First-principles data

transition-state theory on RPBE//r²SCAN+rVV10 gives the etch step (*CH2)2(*O)SiF + HF(g) → (*CH2)2SiF2 + *OH (HF breaking the Si-O back bond; CH2 in place of two of the site's O neighbours) on hydroxylated α-cristobalite SiO2(101) (4.9 OH/nm², single silanols) (simulation cell of 1.63 nm²) (remark: r2SCAN+rVV10 missed its lab check on barriers) a log10 of the rate of crossing the barrier in s⁻¹ (from the gas at 1 Torr, per free site, 25 °C) of -25.5, a log10 of the rate of crossing the barrier in s⁻¹ (from the gas at 1 Torr, per free site, 250 °C) of -13.6, a log10 of the rate of crossing the barrier in s⁻¹ (from the gas at 1 Torr, per free site, 600 °C) of -7.2, a log10 of the rate constant of crossing the barrier in s⁻¹ (from the adsorbed state, 25 °C) of -20.9, a log10 of the rate constant of crossing the barrier in s⁻¹ (from the adsorbed state, 250 °C) of -6.7 and a log10 of the rate constant of crossing the barrier in s⁻¹ (from the adsorbed state, 600 °C) of 0.8. LAK on r²SCAN geometries predicts that an In atom (bonded to 5 O and 1 H; to 6 O without the defect; 2.37 Å from the defect) at an O vacancy holding one H (charge +1; as H on metal; the missing O was bonded to 3 In and 1 Ga; nearest metals Ga at 1.9 Å, In at 2.2 Å, In at 2.4 Å, In at 2.6 Å and Ga at 3.6 Å) in InGaZnO4 in the amorphous phase (remark: such values missed their lab check, which had only other elements; a learned potential made the glass) has a quadrupole coupling C_Q of ¹¹⁵In of 286 MHz.